Calculated properties

Formula & Space group & System & Functional & Atomic volume [Å³ per atom] \\
\hline
Ca1 Hf4 Lu2 N4 S6 & Pm & spin-restricted & hybrid DFT (HSE06) & 18 \\
potassium iron palladium fluoride KFePdF$_{6}$ & P312 & - & r2SCAN+U & 16 \\